Calculated properties

compound	space group	system	theory	remark	result
4H-SiC	P6₃mc	pair made of interstitial C and a Ti substitutional on Si, 4H polytype, charge 0, Cs symmetry, local vibrational mode: the 2nd highest of 3, an asymmetric Si-C-Ti stretch	r2SCAN	may lie within the host's longitudinal optical band	fraction of the mode's kinetic energy localized on the defect's C atom 0.46; squared amplitude of the mode's normalized mass-weighted eigenvector on one C atom 1.34 Å from the defect's C 0.23; kinetic energy distribution (KED) fraction for one silicon atom 1.73 Å from the defect's carbon 0.18; inclination to the c axis of the motion of the carbon atom in the defect 21 deg
MgO	Fm-3m	B on Mg's site next to Ti on Mg's site, charge +2, C1 but nearly Cs symmetry, local vibrational mode: the 3rd highest of 4, mostly of atoms other than the defect's B	r2SCAN	-	proportion of the vibrational mode's kinetic energy carried by an O neighbour 1.41 Å away from the B of the defect (greatest share of 3 such neighbours) 0.32; mode kinetic energy fraction on O at 1.41 Å from the defect B atom (2nd highest value among 3 such neighbors) 0.31; mode kinetic energy fraction on O at 1.41 Å from the defect B atom (3rd highest value among 3 such neighbors) 0.31; fraction of the mode's kinetic energy localized on the defect's B atom 0.04
Si-I	-	pair made of O at an interstitial site and H at an interstitial site, charge +1, Cs symmetry, local vibrational mode: the 3rd highest of 4, shared by the defect's O and H	r2SCAN	-	fraction of the mode's kinetic energy localized on the defect's O atom 0.53; fraction of the mode's kinetic energy localized on the defect's H atom 0.26; kinetic energy distribution (KED) fraction for one silicon atom 1.58 Å from the defect's hydrogen 0.15; kinetic energy distribution (KED) fraction for one silicon atom 1.66 Å from the defect's oxygen 0.04; angle of the mode eigenvector to a ⟨111⟩ axis at the defect's oxygen atom 14 deg
monoclinic HfO2	P21/c	Be on Hf's site, charge -2, C1 symmetry, local vibrational mode: the highest of 2	r2SCAN	-	fraction of the mode's kinetic energy localized on the defect's Be atom 0.69; fraction of the mode's kinetic energy on one O atom 1.53 Å from the defect Be atom 0.18; fraction of the mode's kinetic energy on one O atom 1.55 Å from the defect Be atom 0.08
beta-Si₃N₄	-	pair made of H at an interstitial site and a Ti substitutional on Si, charge -2, Cs symmetry, local vibrational mode: the 7th highest of 7, mostly of atoms other than the defect's H, in a phonon gap	r2SCAN	-	fraction of the mode's kinetic energy on a nearby N atom 0.05
Ga1 In1 O4 Zn1	P2/m	pair made of a N substitutional on O and an Al substitutional on Ga, Ga and Zn ordered in rows, charge +2, C1 but nearly Cs symmetry, local vibrational mode: the highest of 4 found about its light atoms, mainly a stretch of O-N	r2SCAN	the defect has a further local mode, which wasn't calculated	fraction of the mode's kinetic energy localized on the defect's N atom 0.53; fraction of the mode's kinetic energy on one O atom 1.40 Å from the defect N atom 0.46
wurtzite GaN	P63mc	B on Ga's site next to interstitial H, charge +1, Cs symmetry, local vibrational mode: the 2nd highest of 13	r2SCAN	-	fraction of the mode's kinetic energy localized on the defect's B atom 0.63; proportion of the vibrational mode's kinetic energy carried by an N neighbour 1.52 Å away from the B of the defect (greatest share of 3 such neighbours) 0.12; mode kinetic energy fraction on N at 1.52 Å from the defect B atom (2nd highest value among 3 such neighbors) 0.10; fraction of the mode's kinetic energy localized on the defect's H atom 0.07; mode kinetic energy fraction on N at 1.52 Å from the defect B atom (3rd highest value among 3 such neighbors) 0.02; inclination to the c axis of the motion of the boron atom in the defect 84 deg
alpha-Al₂O₃	R-3c	pair made of a N substitutional on O and a C substitutional on Al, charge 0, C1 symmetry, local vibrational mode: the 3rd highest of 3	r2SCAN	-	fraction of the mode's kinetic energy localized on the defect's N atom 0.30; proportion of the vibrational mode's kinetic energy carried by an O neighbour 1.36 Å away from the C of the defect (greater share of 2 such neighbours) 0.27; KE(O)/KE(mode) for O at 1.36 Å from defect C (lower ratio of 2 such atoms) 0.26; fraction of the mode's kinetic energy localized on the defect's C atom 0.11; inclination to the c axis of the motion of the nitrogen atom in the defect 83 deg
α-quartz SiO₂	P3₂21	pair made of a Sn substitutional on Si and a C substitutional on Si, charge 0, C1 symmetry, local vibrational mode: the 5th highest of 5, mostly of atoms other than the defect's C, in a phonon gap	r2SCAN	the structure may be metastable in r2SCAN; may lie within the host's longitudinal optical band	fraction of the mode's kinetic energy on one O atom 1.41 Å from the defect C atom 0.30; proportion of the vibrational mode's kinetic energy carried by an O neighbour 1.39 Å away from the C of the defect (greatest share of 3 such neighbours) 0.24; modal KE fraction (nearby Si, higher value of 2) 0.14; mode kinetic energy fraction on the smaller contributor of 2 nearby Si atoms 0.13; mode kinetic energy fraction on O at 1.39 Å from the defect C atom (2nd highest value among 3 such neighbors) 0.05; fraction of the mode's kinetic energy localized on the defect's C atom 0.05
wurtzite ZnO	-	pair made of H at an interstitial site and a Zn vacancy defect, charge -1, Cs symmetry, local vibrational mode: the highest of 5 found about its light atoms, mainly a stretch of O-H	r2SCAN	further local modes may be missing	fraction of the mode's kinetic energy localized on the defect's H atom 0.94; fraction of the mode's kinetic energy on one O atom 0.98 Å from the defect H atom 0.06; inclination to the c axis of the motion of the hydrogen atom in the defect 71 deg
ordered Hf₀.₅Zr₀.₅O₂	Pc	pair made of H at an interstitial site and an Y substitutional on Zr, polar orthorhombic phase, Hf and Zr in alternate (001) planes, charge 0, C1 symmetry, local vibrational mode: the highest of 3, mainly a stretch of O-H	r2SCAN	-	fraction of the mode's kinetic energy localized on the defect's H atom 0.94; fraction of the mode's kinetic energy on one O atom 0.97 Å from the defect H atom 0.06
monoclinic ZrO2	P21/c	interstitial O next to interstitial O, charge +2, C1 symmetry, local vibrational mode: the 2nd highest of 2	r2SCAN	may lie within the host's longitudinal optical band	share of the mode's kinetic energy (on the defect's O with the shorter distance to its nearest O) 0.49; modal KE fraction (O neighbor, 1.45 Å from defect O) 0.34; modal KE fraction (O neighbor, 1.49 Å from defect O) 0.12